Compound & Case & Theory & Remark & Result \\
\hline
reaction SiH3CH3* → SiH2CH3* + H* on Si-terminated PtSi(011) (axes b < a < c) precovered with 4.4 PF3 per nm² & 1.58 nm² of surface per periodic cell & harmonic transition-state theory on rev-vdW-DF2 & this method missed its lab check on clean surfaces' barriers; the layer rearranges into a lower form than its reference; the layer has a lower arrangement that the search missed; counts from the reactant's rearranged layer; the search may have missed a lower arrangement of the layer & log10 of the forward rate constant in s⁻¹ at 200 °C 4.6; log10 of the forward rate constant in s⁻¹ at 300 °C 5.7; log10 of the forward rate constant in s⁻¹ at 400 °C 6.4 \\
EtOH adsorbed on AlN(0001), with three F for every four top Al atoms & coverage 1.00 per nm², intact & ωB97M-V//r2SCAN+rVV10 & not checked against measurements; the slab has an unscreened polarization field; a bond of the surface opens & adsorption energy E$_{ads}$ (negative = exothermic) -2.52 eV \\
α-cristobalite SiO2(101) with 4.9 F per nm² & etch step (*O)2SiF2 + F(g) → (*O)SiF3 + *O• (F• breaking the Si-O back bond, from the Si side; once the site has reacted with 1 HF), 1.63 nm² cell & ωB97M-V//r2SCAN+rVV10 & r2SCAN+rVV10 missed its lab check on barriers; a barrierless path may exist; semilocal DFT tends to lower or remove radicals' barriers & energy barrier from the adsorbed state 0.15 eV; barrier height for the reverse reaction 0.67 eV; effective activation energy E$_a$,eff (largest uphill climb from any state to a later one) 0.15 eV \\
reaction N2H4* → 2 NH2* on Rh(211) precovered with 1.7 hfac per nm² & 1.78 nm² cell, hfac: hexafluoroacetylacetonate & optB88-vdW//rev-vdW-DF2 & the same calculation in rev-vdW-DF2 missed its lab check on clean surfaces' barriers; the layer has a lower arrangement that the search missed; the search may have missed a lower arrangement of the layer; any barrier to entering the layer is left out & transition-state energy referenced to the vapor-phase reactant -1.90 eV \\